ordered MgSi₀.₅Ge₀.₅O₃ (space group Cm, no. 8) / DFT-LDA / formation energy: -2.8 eV/atom
YTiSi (space group P4/nmm, no. 129) / BLYP (remark: doubtful: it includes the strain energy of another functional's geometry) / formation energy: -0.6 eV/atom
Ga5N2As3 (space group C2) / optB88-vdW (remark: doubtful: it includes the strain energy of another functional's geometry) / formation energy: -0.3 eV/atom
ordered YCI₀.₅Br₀.₅ (space group Cm, no. 8), atomically thin sheet, 1L / PBE+D3(BJ) / formation energy: -1.2 eV/atom
Li₄NH (lithium nitride hydride) (space group I4₁/a, no. 88) / r2SCAN meta-GGA (remark: doubtful: it includes the strain energy of another functional's geometry) / formation energy: -0.4 eV/atom
TaNb₂CN₂ (space group Immm, no. 71) / r2SCAN meta-GGA (remark: doubtful: it includes the strain energy of another functional's geometry) / formation energy: -1.0 eV/atom
ordered Ta₀.₅Nb₀.₅ (space group Cmmm, no. 65) / MACE-MPA-0 (machine-learned potential) / formation energy: 0.0 eV/atom
ordered In₀.₂₅Ga₀.₇₅P₀.₇₅Sb₀.₁₂₅As₀.₁₂₅ (space group P1, no. 1) / r2SCAN meta-GGA / formation energy: -0.4 eV/atom
Ti2MoWSi8 (space group C222) / PET-OMAD-S (machine-learned potential) / formation energy: -0.6 eV/atom
HgZn4Se4Te (space group Imm2) / SevenNet-l3i5 (machine-learned potential) / formation energy: -0.6 eV/atom
Hf3ZrSe8 (space group P-3m1) / r2SCAN+rVV10 (remark: doubtful: it includes the strain energy of another functional's geometry) / formation energy: -1.6 eV/atom
HfTi3O8 (space group I-42m) / DFT (PBE) / formation energy: -3.1 eV/atom